Calculated properties

adsorbate-free Co(0001), surface Co atom (bonded to 9 Co, and to O of the adsorbate; 0.1 Å above the adsorbate-free surface's top heavy atom; one of 9 alike) beside reacted O3 (split into 3 × O (on Co)), areal coverage of 1.19 per square nanometer; PBEsol ΔSCF on r2SCAN+rVV10 geometries (remark: other products may be lower; about the mean of a spin-split line); EB(Co 2p3/2) − EB(substrate Co 2p3/2) 0.02 eV
clean Si-Co-Si trilayer-terminated CoSi2(111), surface Co atom (bonded to 7 Si, and to Zr of the adsorbate; 0.4 Å below the adsorbate-free surface's top heavy atom) beside intact adsorbed ZrCl4, areal coverage of 0.91 per square nanometer; r2SCAN ΔSCF on r2SCAN+rVV10 geometries (remark: its lab check passed, but had no case like this; at best metastable, as a reacted form is lower); EB(Co 2p3/2) − EB(substrate Co 2p3/2) 0.17 eV; initial-state contribution to the Co 2p3/2 core-level shift relative to the substrate peak 0.29 eV; relaxation contribution to the Co 2p3/2 chemical shift with respect to the substrate peak -0.12 eV